Calculated properties

Calculations on MoO2Cl2 adsorbed on a full inhibitor layer of butanal (bound by butanal → C4H7O* + H*; 3.8 per nm²), less one molecule per cell, on clean (001) surface of C54-TiSi2 (supercell area of 1.57 nm²) with r²SCAN+rVV10 (remark: the slab has a lower form) yield a shortest molybdenum–silicon distance, from the molecule to the surface of 2.48 Å, a shortest oxygen–titanium distance, from the molecule to the surface of 1.83 Å, an elevation of the precursor's Mo above the highest non-hydrogen atom of the undisturbed layer of -2.6 Å and a net Bader charge of the adsorbed molecule of -1.57 e.